Simulation summary

| Crystal | Symmetry | Functional | Result | observed |
|---|---|---|---|---|
| AuCu3-type ScIn3 | - | DFT-r2SCAN | theoretical density 7.14 g/cm^3; cohesion energy 3.20 eV per atom; electronic density of states at the Fermi level N(E_F) 0.52 per eV per atom | - |
| C2 Ta1 Ti1 | P63/mmc | DFT-r2SCAN | theoretical density 9.87 g/cm^3; decomposition energy ΔE_d (compound minus competing phases) 27 meV atom⁻¹; cohesion energy 7.84 eV per atom; electronic density of states at the Fermi level N(E_F) 0.22 per eV per atom | - |
| Br5 Cs2 Sr1 Tl1 | Ima2 | DFT-r2SCAN | theoretical density 3.76 g/cm^3; decomposition energy ΔE_d (compound minus competing phases) 41 meV atom⁻¹; cohesion energy 3.23 eV per atom | - |
| tusionite (MnSn(BO3)2) | - | r²SCAN+U | theoretical density 4.77 g/cm^3; decomposition energy ΔE_d (compound minus competing phases) -31 meV atom⁻¹ | density 4.78 g/cm³ (tusionite, dolomite type, calculated from cell, X-ray) |
| Cd1 Mn2 O4 | I41/a | DFT-r2SCAN | theoretical density 5.74 g/cm^3; cohesion energy 4.56 eV per atom | Cd1 Mn2 O4 (I41/amd): density 5520 kg/m³ |
| Ag2 Ge1 S3 | Cmc21 | DFT-r2SCAN | theoretical density 4.76 g/cm^3; decomposition energy ΔE_d (compound minus competing phases) 0 meV atom⁻¹; cohesion energy 3.38 eV per atom | density 4.828 g/cm³ (orthorhombic, calculated from lattice parameters, X-ray) |
| Fe1 Mn1 O6 Te1 | P42nm | r²SCAN+U | theoretical density 5.66 g/cm^3 | - |
| Au1 Cu1 In2 Te4 | P-421m | r²SCAN+rVV10 | theoretical density 6.66 g/cm^3; cohesion energy 3.20 eV per atom | - |
| Cr2 O13 Ta4 | C2/m | DFT-PBE | theoretical density 6.80 g/cm^3; cohesion energy 6.85 eV per atom | - |
| Ca2 O4 Pb1 | Pbam | r²SCAN+rVV10 | theoretical density 6.11 g/cm^3; decomposition energy ΔE_d (compound minus competing phases) -46 meV atom⁻¹; cohesion energy 5.13 eV per atom | - |
| In1 Pd1 Y1 | P-62m | DFT-PBE | theoretical density 7.75 g/cm^3; decomposition energy ΔE_d (compound minus competing phases) -43 meV atom⁻¹; cohesion energy 4.23 eV per atom; electronic density of states at the Fermi level N(E_F) 0.84 per eV per atom | - |
| Ge1 Hf1 O6 Pb2 | Fm-3m | DFT-r2SCAN | theoretical density 10.08 g/cm^3; cohesion energy 5.45 eV per atom | - |
| B1 Co2 Zr1 | R-3m | DFT-PBE | theoretical density 7.41 g/cm^3; decomposition energy ΔE_d (compound minus competing phases) 296 meV atom⁻¹; cohesion energy 5.87 eV per atom; electronic density of states at the Fermi level N(E_F) 0.59 per eV per atom | - |
| Mg1 Sb2 Si1 Zr2 | P-4m2 | DFT-r2SCAN | theoretical density 5.97 g/cm^3; cohesion energy 4.22 eV per atom; electronic density of states at the Fermi level N(E_F) 0.626 per eV per atom | - |
| N1 O2 | P-1 | r²SCAN+D4 | theoretical density 1.97 g/cm^3; decomposition energy ΔE_d (compound minus competing phases) 12 meV atom⁻¹ | N1 O2 (solid, Im-3): density 1.979 g/cm³ (78 K) |
| hexagonal Tb(OH)3 | - | DFT-r2SCAN | theoretical density 5.75 g/cm^3; decomposition energy ΔE_d (compound minus competing phases) -24 meV atom⁻¹ | density 5660 kg/m³ (hexagonal) |